Calculated properties

Formula & Space group & System & Method & Result \\
\hline
KTe & Pbam & -2.4% biaxial strain in the (001) plane & GGA-PBEsol & strain-induced change in total energy 4.295 meV/atom; average in-plane normal stress (+ tensile, − compressive) -0.874 GPa \\
CuGa$_3$As$_2$Se$_2$ & P-4m2, No. 115 & P = 3 GPa & HSE & calculated VBM–CBM gap 1.2 eV \\